Computed values

We ran rev-vdW-DF2 on atomic O adsorbed on Al-terminated RuAl(100) precovered with 16.7 O per nm² (1.07 nm² cell) (remark: the surface itself rearranges; the layer rearranges into a lower form than its reference; the layer has a lower arrangement that the search missed) and found that its net Bader charge on the adsorbate is -1.62 e, its work function change on adsorption is 0.24 eV and its highest harmonic wavenumber of the adsorbate is 715 cm-1.
We ran r²SCAN+rVV10 on adsorbed SiF2 on β-Si3N4(0001) with surface densities of 6.0 nm⁻² NH2 and 6.0 nm⁻² NH (adsorbed without dissociation, 0.67/nm²) (remark: at best metastable, as a reacted form is lower in r2SCAN+rVV10) and found that its net Bader charge on the adsorbate is -0.04 e and its vacuum level shift on adsorption is 1.05 eV.
When NiCp2 adsorbed on bare anatase TiO2(101) (adsorbed without dissociation, 0.86/nm²) is calculated with r²SCAN+rVV10 (remark: the gap nearly closes, so it's sensitive to the cell and method), the net Bader charge on the adsorbate is 0.12 e, the vacuum level shift on adsorption is -0.82 eV and the magnitude of the adsorbate's Hirshfeld spin moment is 1.89 μB.
When CCHCHC(C)CHC/Ru(0001) is calculated with rev-vdW-DF2, the net Bader charge on the adsorbate is -1.60 e, the work function change on adsorption (one adsorbate per 1.02 nm²) is -0.42 eV and the highest harmonic wavenumber of the adsorbate is 3051 cm-1.
When BCl2/Ni(111) is calculated with rev-vdW-DF2, the net Bader charge on the adsorbate is -0.20 e, the work function change on adsorption (one adsorbate per 0.85 nm²) is -0.08 eV and the highest harmonic wavenumber of the adsorbate is 649 cm-1.
We ran r²SCAN+rVV10 on HNEtMe adsorbed on bare cubic TaN(100), distorted (adsorbed without dissociation, 0.65/nm²) (remark: the thin slab distorts; the surface is metastable, as it has a lower form) and found that its net Bader charge on the adsorbate is 0.01 e and its work function change on adsorption is -0.61 eV.
When BiPh3 adsorbed on hydroxylated α-Al2O3(0001), with 15.3 bridging OH per nm² (adsorbed without dissociation, 0.73/nm²) is calculated with r²SCAN+rVV10, the net Bader charge on the adsorbate is 0.01 e and the vacuum level shift on adsorption is 0.04 eV.
We ran r²SCAN+rVV10 on (1,5-cyclooctadiene)dimethylplatinum adsorbed on bare Cu(111) (adsorbed without dissociation, 1.14/nm²) and found that its net Bader charge on the adsorbate is -0.06 e and its work function change on adsorption is -1.58 eV.